First-principles data

We ran GGA-PBEsol on MgZn₂S₃ in P3m1 (+1% (0001) biaxial strain) (remark: without LO-TO splitting) and found that its highest optical phonon frequency at Γ is 374 cm^-1.

We ran HSE06 hybrid DFT on In₃Ga₂N₅ in R3m and found that its CBM effective mass is 0.10 m0.

When GeVTe₃ in R-3 is calculated with r2SCAN+rVV10 (remark: without LO-TO splitting), the highest optical phonon frequency at Γ is 289 cm^-1.

When In₃Al₄As₇ in R3m is calculated with PET-OMAD-S (machine-learned potential), the mean atomic volume is 25.1 Å3/atom.

We ran r2SCAN meta-GGA on Pt5In in P-62m (-1.6% biaxial strain in the (0001) plane) and found that its mean atomic volume is 15.8 Å3/atom.

When Ru₃CuSi₂ in P4/mmm is calculated with GGA-PBEsol, the mean atomic volume is 12.4 Å3/atom.

We ran MACE-MPA-0 (machine-learned potential) on ZnRh₂In in Fm-3m and found that its formation energy per atom is -0.44 eV atom⁻¹.

We ran HSE06 hybrid DFT on Pb₂Sn₂SeTe₃ in R3m (+1% (0001) biaxial strain) and found that its strain-induced change in total energy is 1.323 meV/atom and its direction-averaged in-plane stress σip (positive for tension) is 0.600 GPa.

We ran DFT-LDA on InAlN₂ in P3m1 (P = 2 GPa) and found that its theoretical energy gap is 1.03 eV. As measured, Al0.5In0.5N (alloy, wurtzite, P63mc) has an optical gap of 2.56 eV (film, sputtered on sapphire, degenerate n-type 10^20-10^21 cm-3, Burstein-Moss shifted).

When YHfN2 in R-3m is calculated with DFT-LDA, the mean atomic volume is 12.3 Å3/atom.

We ran HSE06 hybrid DFT on Ag2Pb2S3 in C2/m and found that its theoretical direct band gap is 1.693 eV.

When NaIrSe₂ in R-3m is calculated with r2SCAN meta-GGA, the isotropic average of the lattice thermal conductivity tensor at 300 K is 5.086 W/m·K, the 300 K lattice thermal conductivity (LTC) transverse to the c axis is 6.881 W/m·K, the c-axis κ_lat at 300 K is 1.496 W/m·K and the direction-averaged lattice contribution to the thermal conductivity at 300 K with every element isotopically pure is 5.141 W/m·K.

When Ca4Bi6O13 in Amm2 (at 5 GPa) is calculated with r2SCAN meta-GGA, the mean atomic volume is 15.3 Å3/atom.

We ran rVV10 on Ga4TeSe2S in Pm and found that its formation energy per atom is -0.53 eV atom⁻¹.

When YRhNiB₂C in I-4m2 is calculated with GGA-PBEsol, the density of states N(E) averaged over approximately EF ± 0.2 eV is 0.209 states/eV per atom, the G_Hill is 82.94 GPa, the E_VRH is 220.4 GPa, the single-crystal elastic constant C11 is 318.2 GPa, the single-crystal elastic constant C12 is 161.9 GPa and the single-crystal elastic constant C13 is 155.8 GPa.

We ran GGA-PBEsol on Ti₂Pd₂NiCuZn₂ in P-4m2 and found that its bulk elastic modulus is 167 GPa.